Simulation summary

Formula  System  Method  Remark  Result
amorphous Ga-Zn oxide (Ga:Zn = 1:5)  Zn atom (neighbours O at 1.97, 1.99 and 2.03 Å; H at 1.56 Å; nearest metal Zn at 2.90 Å; 1.56 Å from the defect) at interstitial H (charge -1; as H on metal; nearest metals Zn at 1.6 Å, Ga at 2.6 Å, Zn at 2.7 Å, Zn at 3.0 Å and Ga at 3.0 Å)  r2SCAN  such values missed their lab check; a learned potential made the glass; usually not the lowest form at this charge; includes a lasting rearrangement of the glass  C_Q(⁶⁷Zn) 27.7 MHz; quadrupole asymmetry parameter η 0.84
amorphous InZnO_x (In/Zn = 1/2)  Zn atom (bonded to 4 O; 2.33 Å from the defect) at an O vacancy with one H 2.6 Å away (charge -1; as H on metal; the missing O was bonded to 2 In and 1 Zn; the metals nearest to the vacant site are Zn at 1.7 Å, In at 1.7 Å, In at 1.9 Å, In at 3.2 Å and Zn at 3.7 Å)  HSE06 on r²SCAN geometries  such values missed their lab check; a learned potential made the glass; metals trap two of the electrons, and in HSE06 such forms are almost never as stable as charge +1  C_Q(⁶⁷Zn) -16.5 MHz
amorphous In-Zn oxide (In:Zn = 1:5)  Zn atom (bonded to 4 O and 1 H; to 4 O without the defect; 1.87 Å from the defect) at interstitial H (charge -1; as H on metal; nearest metals Zn at 1.6 Å, Zn at 1.9 Å, Zn at 2.1 Å, Zn at 3.0 Å and Zn at 3.1 Å)  HSE06 on r²SCAN geometries  such values missed their lab check; a learned potential made the glass; usually not the lowest form at this charge; the sign means little, as η is near 1  C_Q(⁶⁷Zn) -15.8 MHz
amorphous GaZnO_x (Ga/Zn = 1/1)  Zn atom (bonded to 4 O; 3.76 Å from the defect) at interstitial H (charge -1; as H on metal; nearest metals Zn at 1.6 Å, Zn at 2.0 Å, Zn at 3.2 Å, Ga at 3.2 Å and Zn at 3.5 Å)  r2SCAN  such values missed their lab check; a learned potential made the glass; usually not the lowest form at this charge  C_Q(⁶⁷Zn) 20.6 MHz; quadrupole asymmetry parameter η 0.24
amorphous GaZnO_x (Ga/Zn = 1/2)  Zn atom (bonded to 4 O; to 5 O without the defect; 2.33 Å from the defect) at an O vacancy holding one H (charge +1; as H on metal; the missing O was bonded to 1 Ga and 3 Zn; nearest metals Ga at 1.7 Å, Zn at 2.2 Å, Zn at 2.3 Å, Zn at 2.6 Å and Zn at 3.4 Å)  HSE06 on r²SCAN geometries  such values missed their lab check; a learned potential made the glass  C_Q(⁶⁷Zn) -27.2 MHz
amorphous In-Zn oxide (In:Zn = 1:3)  Zn atom (bonded to 4 O; 3.79 Å from the defect) at an O vacancy holding one H (charge +1; as H on metal; the missing O was bonded to 1 In and 3 Zn; nearest metals Zn at 2.0 Å, Zn at 2.1 Å, In at 2.4 Å, Zn at 2.8 Å and Zn at 3.4 Å)  r2SCAN  such values missed their lab check; a learned potential made the glass  C_Q(⁶⁷Zn) 23.3 MHz; quadrupole asymmetry parameter η 0.28